Relaxed structures from a DFT study of these cases, among others:
- the reaction Sr(OCH3)* + F* + CH3OH(g) → Sr(OCH3)2* + HF(g) at a top Sr atom (originally bonded to 7 F) on SrF2(111)
- the reaction Sr(OCH3)2* → Sr vacancy + Sr(OCH3)2(g) at a top Sr atom (originally bonded to 7 F) on SrF2(111)
- the reaction Sr* + 2 F* → Sr vacancy + SrF2(g) at a top Sr atom (originally bonded to 7 F) on SrF2(111)
- the reaction Sr* + 2 F* + 2 CH3OH(g) → Sr vacancy + Sr(OCH3)2(g) + 2 HF(g) at a top Sr atom (originally bonded to 7 F) on SrF2(111)
- the etch reaction SrF2(s) + 2 CH3OH(g) → Sr(OCH3)2(g) + 2 HF(g) of bulk SrF2 (Fm-3m)
- the reaction Sr(OCH3)* + F* + Si(CH3)3(OCH3)(g) → Sr(OCH3)2* + SiF(CH3)3(g) at a top Sr atom (originally bonded to 7 F) on SrF2(111)
- the reaction Sr* + 2 F* + 2 Si(CH3)3(OCH3)(g) → Sr vacancy + Sr(OCH3)2(g) + 2 SiF(CH3)3(g) at a top Sr atom (originally bonded to 7 F) on SrF2(111)
- a top Sr atom (originally bonded to 7 F) carrying 1 OCH3 (the surface has 1 F fewer) on SrF2(111)

They can include metastable forms and reference structures, such as a clean host or a free molecule. Learned potentials proposed many of the starting structures, and made any amorphous part.

A slab (2 C, 52 F, 6 H, 2 O and 27 Sr atoms), relaxed in r2SCAN+rVV10 with the first 18 atoms held:
89
Lattice="12.2258 0 0 6.1129 10.5879 0 0 0 27.5" pbc="T T F"
F 2.039 3.528 6.001
F 6.114 3.528 6.001
F 10.19 3.528 6
F 4.077 7.057 6.001
F 8.152 7.057 6.001
F 12.227 7.057 6.001
F 6.114 10.587 6.001
F 10.19 10.587 6
F 14.265 10.586 6.001
Sr 4.076 2.352 6.808
Sr 8.152 2.352 6.808
Sr 12.227 2.352 6.808
Sr 6.114 5.881 6.809
Sr 10.189 5.881 6.808
Sr 14.265 5.881 6.808
Sr 8.152 9.41 6.808
Sr 12.227 9.41 6.808
Sr 16.302 9.41 6.809
F 10.189 1.175 7.65
F 2.039 1.175 7.651
F 6.114 1.175 7.651
F 4.076 4.704 7.652
F 8.152 4.704 7.652
F 12.227 4.704 7.651
F 6.115 8.234 7.653
F 10.189 8.234 7.653
F 14.265 8.234 7.653
F 4.076 2.35 9.285
F 8.151 2.351 9.284
F 12.228 2.351 9.284
F 6.114 5.882 9.285
F 10.189 5.882 9.284
F 14.265 5.882 9.285
F 8.152 9.41 9.286
F 12.227 9.41 9.286
F 16.302 9.41 9.285
Sr 2.038 1.175 10.129
Sr 6.115 1.175 10.128
Sr 10.19 1.176 10.125
Sr 4.076 4.704 10.131
Sr 8.152 4.705 10.129
Sr 12.227 4.705 10.128
Sr 6.114 8.234 10.131
Sr 10.19 8.233 10.131
Sr 14.265 8.234 10.131
F 4.077 -0.001 10.978
F 8.155 -0.001 10.975
F 2.04 3.527 10.973
F 6.112 3.528 10.974
F 10.189 3.529 10.972
F 4.077 7.058 10.976
F 8.152 7.057 10.977
F 12.227 7.057 10.977
F 6.112 10.586 10.975
F 2.03 1.179 12.603
F 6.123 1.181 12.602
F 10.193 1.19 12.598
F 4.075 4.71 12.609
F 8.146 4.697 12.603
F 12.232 4.698 12.602
F 6.113 8.227 12.611
F 10.189 8.232 12.611
F 14.266 8.227 12.61
Sr 4.077 0 13.448
Sr 2.04 3.529 13.452
Sr 6.11 3.529 13.455
Sr 10.189 3.532 13.461
Sr 4.076 7.055 13.454
Sr 8.15 7.053 13.453
Sr 12.228 7.054 13.453
Sr 14.27 10.586 13.454
Sr 18.335 10.584 13.454
F 4.075 2.348 14.267
F 6.114 5.881 14.27
F 10.189 5.883 14.27
F 14.262 5.88 14.268
F 8.152 9.411 14.26
F 12.228 9.411 14.259
F 16.302 9.411 14.267
O 8.151 2.352 14.466
O 12.221 2.353 14.472
C 12.485 2.375 15.844
C 8.065 2.358 15.862
H 13.491 2.774 16.091
H 7.118 2.791 16.237
H 8.124 1.347 16.305
H 12.452 1.373 16.31
H 8.87 2.944 16.341
H 11.773 2.998 16.411

A slab (2 C, 52 F, 6 H, 2 O and 27 Sr atoms), relaxed in r2SCAN+rVV10 with the first 18 atoms held:
89
Lattice="12.2258 0 0 6.1129 10.5879 0 0 0 27.5" pbc="T T F"
F 2.039 3.528 6.001
F 6.114 3.528 6.001
F 10.19 3.528 6
F 4.077 7.057 6.001
F 8.152 7.057 6.001
F 12.227 7.057 6.001
F 6.114 10.587 6.001
F 10.19 10.587 6
F 14.265 10.586 6.001
Sr 4.076 2.352 6.808
Sr 8.152 2.352 6.808
Sr 12.227 2.352 6.808
Sr 6.114 5.881 6.809
Sr 10.189 5.881 6.808
Sr 14.265 5.881 6.808
Sr 8.152 9.41 6.808
Sr 12.227 9.41 6.808
Sr 16.302 9.41 6.809
F 2.039 1.175 7.652
F 6.114 1.175 7.651
F 10.19 1.175 7.651
F 4.076 4.704 7.654
F 8.152 4.704 7.652
F 12.227 4.705 7.651
F 6.115 8.234 7.653
F 10.189 8.234 7.652
F 14.264 8.234 7.652
F 4.076 2.351 9.285
F 8.151 2.352 9.284
F 12.228 2.351 9.284
F 6.114 5.882 9.285
F 10.189 5.882 9.284
F 14.265 5.881 9.285
F 8.153 9.41 9.287
F 12.226 9.41 9.286
F 16.302 9.41 9.285
Sr 2.039 1.175 10.13
Sr 6.114 1.177 10.128
Sr 10.19 1.177 10.127
Sr 4.078 4.704 10.133
Sr 8.15 4.703 10.13
Sr 12.227 4.704 10.127
Sr 6.113 8.233 10.13
Sr 10.189 8.233 10.13
Sr 14.265 8.233 10.13
F 4.078 0.001 10.977
F 2.04 3.528 10.975
F 6.113 3.528 10.976
F 10.189 3.53 10.971
F 4.076 7.058 10.976
F 8.151 7.055 10.977
F 12.226 7.055 10.976
F 6.113 10.586 10.974
F 14.267 10.586 10.973
F 2.03 1.18 12.609
F 6.127 1.185 12.603
F 10.194 1.188 12.601
F 4.076 4.71 12.613
F 8.146 4.692 12.607
F 12.23 4.692 12.601
F 6.111 8.23 12.609
F 10.188 8.233 12.608
F 14.264 8.228 12.608
Sr 4.078 0.001 13.448
Sr 14.263 10.585 13.448
Sr 6.112 3.529 13.466
Sr 10.188 3.536 13.458
Sr 14.264 3.533 13.454
Sr 4.075 7.058 13.454
Sr 8.149 7.055 13.453
Sr 12.225 7.053 13.45
Sr 18.333 10.585 13.452
F 4.072 2.348 14.266
F 6.113 5.886 14.27
F 10.187 5.887 14.264
F 14.261 5.882 14.267
F 8.152 9.412 14.258
F 12.225 9.409 14.254
F 16.298 9.413 14.266
O 8.137 2.353 14.473
O 12.211 2.357 14.477
C 8.583 2.139 15.778
C 12.603 2.115 15.794
H 12.694 1.035 16.035
H 8.856 1.082 15.982
H 13.596 2.542 16.045
H 9.498 2.715 16.032
H 7.839 2.414 16.541
H 11.904 2.528 16.537

A molecule (2 C, 6 H, 2 O and 1 Sr atoms), relaxed in r2SCAN+rVV10:
11
pbc="F F F"
Sr -1.097 -0.451 -0.581
O -1.169 -0.701 1.56
C -1.057 -0.791 2.938
H -1.418 -1.759 3.321
H -0.016 -0.683 3.282
H -1.641 -0.011 3.453
O 0.302 0.346 -2.018
C 1.3 0.89 -2.81
H 2.268 0.383 -2.668
H 1.06 0.819 -3.883
H 1.468 1.957 -2.594
